{"formula": "diamond-cubic Ge", "sg": "Fd-3m", "case": "vacancy of Ge next to interstitial F, at the measured lattice, charge -1, C1 but nearly Cs symmetry", "xc": "GGA-PBEsol", "remark": "the ground state's spin is unsure; another spin is lower in r2SCAN", "bond length F-Ge (at the defect, 64-site cell, one k-point) [Å]": 1.821}
{"formula": "gallium(III) nitride", "case": "F–Ge complex (F_i–Ge_Ga), charge state 0, Cs symmetry", "xc": "PBEsol at r2SCAN's lattice", "remark": "further local modes may be missing", "bond length F-Ge (at the defect) [Å]": 1.955}